Task: estimate the r²SCAN+rVV10 result for rhombohedral scandium bismuth telluride Sc₂BiTe (R3̄m, no. 166).
Answer: 11 component of the elastic stiffness tensor in Voigt notation 116 GPa, 12 component of the elastic stiffness tensor in Voigt notation 35.3 GPa, 13 component of the elastic stiffness tensor in Voigt notation 49.8 GPa, 33 component of the elastic stiffness tensor in Voigt notation 101 GPa, 44 component of the elastic stiffness tensor in Voigt notation 54.7 GPa and 14 component of the elastic stiffness tensor in Voigt notation 20.4 GPa

Q: What does r²SCAN give for Gd-155 Moessbauer spectrometry of orthorhombic gadolinium indium sulfide Gd₃InS₆ (Pnnm, no. 58)?
A: The average isomer shift relative to the SmPd₃ source is 0.58 mm/s.

Task: estimate the r²SCAN result for tetragonal Ir-Pd-Zn-Sn compound IrPdZnSn (I4̄m2, no. 119).
Answer: computed bandgap 0.00 eV

Task: estimate the r²SCAN+rVV10 result for Ba4PdP (P2/m).
Answer: P-site Vzz 0.67 ×10²¹ V/m² and P quadrupolar asymmetry parameter ηQ 0.87

Q: What does r²SCAN give for BaMg2Zn (Cmcm)?
A: The Im ε_inter at ħω = 0.5 eV is 78, the Im ε_inter at ħω = 0.75 eV is 38, the Im ε_inter at ħω = 1 eV is 30, the Im ε_inter at ħω = 1.25 eV is 22, the Im ε_inter at ħω = 1.5 eV is 20 and the Im ε_inter at ħω = 2 eV is 18.

Q: What does r²SCAN give for tetragonal Ca-Y-Zn compound CaY₃Zn₂ (P4/mmm, no. 123)?
A: The hyperbolic bandwidth is 0.00 eV and the interband ε2 averaged over 800–2500 nm is 34.

Q: What does r²SCAN give for dhcp Nd?
A: The mean atoms-in-molecules (AIM) charge on Nd is 0.00 e.

Q: What does r²SCAN+rVV10 give for Bi2CuPaS6 (R3)?
A: The average electron effective mass is 12.00 m_e.

Task: estimate the r²SCAN+rVV10 result for monoclinic Ba₅P₅I₃ (C2/m, no. 12).
Answer: Fermi-level DOS including spin-orbit effects 0.14 per eV per atom

Task: estimate the r²SCAN result for tetragonal Sr-Zn-Ga-Al compound Sr₂ZnGa₃Al₄ (P4̄m2, no. 115).
Answer: dNN(Ga–Al) 2.57 angstrom, dNN(Zn–Al) 2.61 angstrom and dNN(Sr–Al) 3.34 angstrom

Task: estimate the r²SCAN result for cubic Mg-Ti-Pt-Zn compound MgTiPtZn (F4̄3m, no. 216).
Answer: Im ε_inter at ħω = 3 eV 8.4 and Im ε_inter at ħω = 5 eV 19

Task: estimate the r²SCAN+rVV10 result for tetragonal La₅AsS₄ (I4/mmm, no. 139).
Answer: small-sphere absorption in water over the 400–700 nm range 24 μm²/μm³ and small-sphere absorption in water over the 700–1350 nm range 26 μm²/μm³

Q: What does r²SCAN give for La4Au5Ge2 (P2/m)?
A: The spectral reflectance R(λ) at 450 nm is 44 %, the spectral reflectance R(λ) at 550 nm is 51 %, the spectral reflectance R(λ) at 633 nm is 54 % and the spectral reflectance R(λ) at 650 nm is 55 %.

Q: What does r²SCAN give for orthorhombic Sc-Rh compound ScRh₅ (Cmmm, no. 65)?
A: The formation energy is -0.40 eV atom⁻¹.

Q: What does r²SCAN+rVV10 give for La4PNTe2 (P2/m)?
A: The wavelength at the reflectance minimum is 710 nm and the reflectivity at the dip wavelength is 19 %.

Task: estimate the r²SCAN result for Ir-193 Moessbauer spectrometry of tetragonal Hf-Ir-Sn compound HfIr₄Sn₆ (I4̄2m, no. 121).
Answer: Ir Mössbauer isomer shift with respect to iridium metal -0.64 mm/s